| Crystal | Space group | Case | Theory | Average O 1s binding energy (HSE06, core hole) [eV] |
|---|---|---|---|---|
| Sn3W2O9 | P63/m, no. 176 | element: O | HSE06, with a core hole and no reference | 528.02 |